First-principles data

HSE06 gives RbCu2AuS2 [C2/m] a calculated E_gap of 2.21 eV.
HSE06 gives tetragonal RbFeOsP2 [No. 119] a calculated E_gap of 0.00 eV.
r2SCAN gives orthorhombic Zr2CuSi4 [No. 63] a calculated E_gap of 0.00 eV.
HSE06 gives monoclinic LaSnF7 [No. 4] a calculated E_gap of 7.77 eV.
HSE06 predicts that trigonal ordered Cd0.5Zn0.5S [No. 156] has a calculated E_gap of 2.49 eV.
HSE06 gives cubic CrCoRuGa [No. 216] a calculated E_gap of 0.16 eV.
HSE06 predicts that tetragonal Li2BeI4 [No. 121] has a calculated E_gap of 5.31 eV.
HSE06 gives monoclinic Ta2Se9 [No. 15] a calculated E_gap of 1.11 eV.
HSE06 gives Ca4Mg4Fe3H22 [P-43m] a calculated E_gap of 3.82 eV.
HSE06 gives Li4CuAuSb2 [P-4m2] a calculated E_gap of 0.31 eV.
HSE06 predicts that rhombohedral CsZn2ScBr8 [No. 148] has a calculated E_gap of 3.56 eV.
HSE06 gives rhombohedral In2AlVO6 [No. 146] a calculated E_gap of 2.50 eV.